formula & space group & system & functional & remark & formation energy [eV] \\
\hline
MgZn₃SSe₃ & Cm, No. 8 & neutral Mg monovacancy, 32-atom supercell, referenced to the pure elements & WC & doubtful: it includes the strain energy of another functional's geometry & 4.95 \\
Hf3Zr2TaN6 & P3m1 & neutral Hf-on-Zr antisite (site 2 of 2), 48-atom cell, from the pure elements & r2SCAN meta-GGA & - & 0.05 \\
Ag₉Cu₃Sn₄ & Pm, No. 6 & neutral H interstitial, 32-atom supercell, referenced to the pure elements & DFT-LDA & doubtful: it includes the strain energy of another functional's geometry & 0.24 \\
MgRh₄Zn₂In & P4/mmm, No. 123 & neutral In-on-Zn antisite defect (site 2 of 2), 32-atom supercell, referenced to the pure elements & GGA-PBEsol & - & -0.30 \\
Ga₂PBi & I4̄2d, No. 122 & neutral P monovacancy, 32-atom supercell, referenced to the pure elements & r²SCAN+D3(BJ)-ATM+SOC & doubtful: it includes the strain energy of another functional's geometry & 3.04 \\
CaMg₆VO₈ & P4/mmm, No. 123 & neutral vanadium-on-Mg antisite defect (site 2 of 3), 32-atom supercell, referenced to the pure elements & r2SCAN meta-GGA & - & 1.63 \\
HfPt₃S₂Se₆ & Cm, No. 8 & neutral Hf self-interstitial, 24-atom supercell, referenced to the pure elements & DFT-LDA & doubtful: it includes the strain energy of another functional's geometry & -2.13 \\
Ti₃Ta₂Ge₃ & P6₃/mcm, No. 193 & neutral Ta monovacancy, 32-atom supercell, referenced to the pure elements & HSE06 hybrid DFT & doubtful: it includes the strain energy of another functional's geometry & 1.61 \\
Cr₂FeGaN & P4/mmm, No. 123 & neutral Fe monovacancy, 30-atom supercell, referenced to the pure elements & r2SCAN meta-GGA & doubtful: the cell may not be fully relaxed & -0.45 \\
Sr₂YAgSe₄ & P2/m, No. 10 & neutral Se self-interstitial, 32-atom supercell, referenced to the pure elements & rev-vdW-DF2 & doubtful: it includes the strain energy of another functional's geometry & 1.00 \\
MgZn3S2Se2 & Pm & neutral Mg-on-Zn antisite (site 3 of 3), 32-atom cell, from the pure elements & PET-OMAD-S+D3(BJ) (machine-learned potential) & - & -1.19 \\
Ni₈Sb & I4/mmm, No. 139 & neutral Ni monovacancy (next to 10 Ni and 2 Sb), in the nickel-rich limit, using a cell of 27 atoms & SevenNet-l3i5 (machine-learned potential) & - & 0.64 \\
Ba2Fe2OS2F2 & I4/mmm & neutral S vacancy, 36-atom cell, from the pure elements & r²SCAN+rVV10 & doubtful: it includes the strain energy of another functional's geometry & 3.49 \\
Ru₅CoAl₆ & P4/mmm, No. 123 & neutral Co-on-Ru antisite defect (site 2 of 3), 24-atom supercell, referenced to the pure elements & HSE06 hybrid DFT & doubtful: it includes the strain energy of another functional's geometry & 0.88 \\
ZnN2H4Te & P21 & neutral H vacancy (site 3 of 4), 32-atom cell, from the pure elements & HSE06 hybrid DFT & - & 1.82 \\
BaCuCrTe₃ & P2₁/m, No. 11 & neutral Te monovacancy (next to 1 Cr and 3 Cu), 24-atom supercell, referenced to the pure elements & r2SCAN meta-GGA & - & 2.71 \\
Y₈Te & P6̄2m, No. 189 & neutral Y monovacancy (13-fold site), in the yttrium-rich limit, using a cell of 27 atoms & GGA-PBEsol & - & 2.05 \\
HfCuAl₂ & P4/mmm, No. 123 & neutral Cu monovacancy, 32-atom supercell, referenced to the pure elements & HSE06 hybrid DFT & doubtful: it includes the strain energy of another functional's geometry & 1.77 \\
CaLa₉Y₂ & P4/mmm, No. 123 & neutral La monovacancy (site 4 of 4), 24-atom supercell, referenced to the pure elements & TM & doubtful: it includes the strain energy of another functional's geometry & 1.94 \\
SnGe₃ & R3m, No. 160 & neutral Sn monovacancy (site 2 of 2), in the germanium-rich limit, using a cell of 32 atoms & r2SCAN meta-GGA & - & 2.75 \\
Sc₃RuGa₂Al₃ & P31m, No. 157 & neutral H interstitial, 27-atom supercell, referenced to the pure elements & HSE06 hybrid DFT & doubtful: it includes the strain energy of another functional's geometry & -0.39 \\
GaAl₂As₂Sb & Imm2, No. 44 & neutral As monovacancy, 30-atom supercell, referenced to the pure elements & PET-MAD-S 1.6 (machine-learned potential) & - & 4.04 \\
Sc₅TiAs₆ & C2/m, No. 12 & neutral As monovacancy (site 1 of 2), 36-atom supercell, referenced to the pure elements & PET-MAD-S 1.6 (machine-learned potential) & - & 3.56 \\
TaNb₃N₄ & Amm2, No. 38 & neutral N monovacancy (next to 4 Nb and 2 Ta), 24-atom supercell, referenced to the pure elements & LAK & doubtful: it includes the strain energy of another functional's geometry & 4.53 \\
TiTaCo₄Pt₂ & Pmm2, No. 25 & neutral Co monovacancy (site 4 of 4), 32-atom supercell, referenced to the pure elements & r²SCAN+rVV10 & doubtful & 1.64 \\
ScPdAuZn & F4̄3m, No. 216 & neutral Au-on-Pd antisite defect, 32-atom supercell, referenced to the pure elements & r²SCAN+SOC & - & 0.29 \\
ZrNb2MoN4 & P3m1 & neutral N interstitial, 32-atom cell, from the pure elements & r²SCAN+SOC & doubtful: it includes the strain energy of another functional's geometry & 3.39 \\
YPt₄GaAl₂ & R3̄m, No. 166 & neutral Y monovacancy, 32-atom supercell, referenced to the pure elements & HSE06 hybrid DFT & doubtful: it includes the strain energy of another functional's geometry & 5.79 \\
ScFe₃ & R3̄m, No. 166 & neutral Fe monovacancy (site 3 of 3), in the iron-rich limit, using a cell of 36 atoms & GGA-PBEsol & - & 2.36 \\
WSi₅C₆ & Pmm2, No. 25 & neutral C monovacancy (site 2 of 4), 48-atom supercell, referenced to the pure elements & r2SCAN meta-GGA & - & 4.16 \\
YFe2Ga2C & P4/mmm & neutral C-on-Ga antisite, 24-atom cell, from the pure elements & DFT-LDA & doubtful: it includes the strain energy of another functional's geometry & 2.79 \\
Ga3Al5P8 & R3m & neutral Ga vacancy (site 1 of 3), 48-atom cell, from the pure elements & WC & doubtful: it includes the strain energy of another functional's geometry & 4.44 \\